DFT results

Within DFT-PBEsol, a 5-atom Cu cluster on bare Si0.5Ge0.5(100), with buckled dimers (p(2×2)) (unreacted with the surface) (remark: the same calculation in r2SCAN+rVV10 missed its lab check; an atom lies within the surface; rests on an intact structure that is metastable against reacting with the surface) is found to have an energy of the heaped or upright form less the flat-lying form of -0.27 eV. Ti cluster with 5 atoms on Ir(111) (unreacted with the surface) was studied in RPBE (remark: the same calculation in r2SCAN+rVV10 missed its lab check), where its energy of the heaped or upright form less the flat-lying form equals 2.17 eV. Within r2SCAN+rVV10, an adsorbed Cu cluster of 4 atoms on alpha-cristobalite SiO₂ (101) having 4.9 NH₂ sites per nm² (unreacted with the surface) (remark: this method missed its lab check; may include a change of the surface itself; the surface is metastable, as it has a lower form; the flat form isn't level) is found to have an energy of the heaped or upright form less the flat-lying form of 0.18 eV. Within rev-vdW-DF2, a 6-atom Ir cluster on the bare α-MoO₃(010) surface (unreacted with the surface) (remark: the same calculation in r2SCAN+rVV10 missed its lab check; the flat form isn't level) is found to have an energy of the heaped or upright form less the flat-lying form of -0.30 eV. Within DFT-PBEsol, Ru_5 on β-Mo₂N-structured tetragonal W₂N(001), bare surface (unreacted with the surface) (remark: the same calculation in r2SCAN+rVV10 missed its lab check; a larger cell may hold a lower, longer shape; rests on an intact structure that is metastable against reacting with the surface; the surface is metastable, as it has a lower form) is found to have an energy of the heaped or upright form less the flat-lying form of 0.88 eV. gold cluster (n = 2) on a monolayer WS₂ support (unreacted with the surface) was studied in DFT-PBEsol (remark: the same calculation in r2SCAN+rVV10 missed its lab check), where its energy of the heaped or upright form less the flat-lying form equals -0.68 eV. Within DFT-PBEsol, Ir_6/IrO₂(110) (clean surface) (unreacted with the surface) (remark: the same calculation in r2SCAN+rVV10 missed its lab check; may include a change of the surface itself; the thin slab distorts) is found to have an energy of the heaped or upright form less the flat-lying form of -0.21 eV. Within RPBE, Rh_6/TiC(100) (clean surface) (unreacted with the surface) (remark: the same calculation in r2SCAN+rVV10 missed its lab check; a larger cell may hold a lower, longer shape) is found to have an energy of the heaped or upright form less the flat-lying form of 0.88 eV. Within rev-vdW-DF2, Rh4 adsorbed on the fluorinated α-Al₂O₃(0001) surface with 15.3 bridging F atoms per nm² (unreacted with the surface) (remark: the same calculation in r2SCAN+rVV10 missed its lab check) is found to have an energy of the heaped or upright form less the flat-lying form of 0.02 eV. Within r2SCAN+rVV10, an adsorbed aluminum cluster of 6 atoms on the clean Ti-terminated TiN(111) surface (unreacted with the surface) (remark: this method missed its lab check; a larger cell may hold a lower, longer shape; the slab's magnetism may be an artefact) is found to have an energy of the heaped or upright form less the flat-lying form of 1.16 eV. Bi_5 adsorbed on the (2×2) O(hcp)/Ru(0001) surface at 0.25 ML O coverage (unreacted with the surface) was studied in DFT-PBEsol (remark: the same calculation in r2SCAN+rVV10 missed its lab check; a larger cell may hold a lower, longer shape), where its energy of the heaped or upright form less the flat-lying form equals 1.53 eV. Al_4 on clean Si(100)-p(2×2) with buckled dimers (unreacted with the surface) was studied in r2SCAN+rVV10 (remark: this method missed its lab check; the flat form isn't level), where its energy of the heaped or upright form less the flat-lying form equals 1.61 eV. Within r2SCAN+rVV10, tungsten cluster (n = 5) on a monolayer MoS₂ support (unreacted with the surface) (remark: this method missed its lab check; rests on an intact structure that is metastable against reacting with the surface; the program warned about an electronic state; the flat form isn't level) is found to have an energy of the heaped or upright form less the flat-lying form of -2.30 eV. a 5-atom Rh cluster on bare GaN(10-10) (unreacted with the surface) was studied in rev-vdW-DF2 (remark: the same calculation in r2SCAN+rVV10 missed its lab check; a larger cell may hold a lower, longer shape), where its energy of the heaped or upright form less the flat-lying form equals 0.36 eV. Within r2SCAN+rVV10, a 4-atom Pt cluster on bare β-Si₃N₄(0001) (unreacted with the surface) (remark: this method missed its lab check; the surface is metastable, as it has a lower form) is found to have an energy of the heaped or upright form less the flat-lying form of 0.59 eV. Within r2SCAN+rVV10, Cu_6/InP(110) (clean surface) (unreacted with the surface) (remark: this method missed its lab check; may include a change of the surface itself; an atom lies within the surface; rests on an intact structure that is metastable against reacting with the surface; the flat form isn't level) is found to have an energy of the heaped or upright form less the flat-lying form of -0.03 eV.